Simulation summary

## Hf2Ti2C3N [R3m]
PET-OMAD-S (machine-learned potential) results
bulk modulus: 240 GPa

## MgCd2ZnS2O2 [Amm2]
DFT-PBE results
computed band gap: 1.09 eV

## Sn2Ge5Si5 [P3m1], neutral Ge vacancy (site 5 of 5), 36-atom cell, from the pure elements
DFT (LDA) results
remark: doubtful: it includes the strain energy of another functional's geometry
formation energy: 3.34 eV

## cubic GaAs (110), 6.1 Å film
DFT-r2SCAN results
ionization energy: 5.29 eV
experimental value: ionisation energy = 5.47 eV (single crystal, (110) face, cleaved surface, photoelectric yield spectra)

## CuIn2Al3O8 [P1], Sn_In (site 2 of 2), 1 in 4
PET-OMat-S (machine-learned potential) results
substitution energy: 1.13 eV

## rock-salt BaO [Fm-3m], (001) surface, 13.7 Å film
DFT-PBEsol results
electron affinity: 1.12 eV
experimental value: BaO (Fm-3m): electron affinity = 0.6 eV (approximate, oxide cathode, photoemission and absorption thresholds)

## MgZnSn2O6 [R3]
DFT (LDA) results
electron effective mass: 0.22 electron masses

## Mo6IrCu [P4/mmm], neutral V_Mo (next to 4 Ir and 8 Mo), 32-atom cell, from the pure elements
DFT-PBE results
formation energy: 2.36 eV

## HgCdSeTe [R3m]
DFT-HSE06 results
computed smallest direct gap: 0.300 eV

## GaAl2PAs2 [P3m1]
DFT-PBE results
lattice constant a: 4.000 Å
lattice constant c: 9.806 Å

## TaW2Mo [Cmm2]
DFT (LDA) results
remark: doubtful: it includes the strain energy of another functional's geometry
formation energy: -0.07 eV per atom

## BaSrTi2O6 [P4mm], neutral V_O (site 2 of 4), 30-atom cell, from the pure elements
SevenNet-l3i5 (machine-learned potential) results
formation energy: 5.09 eV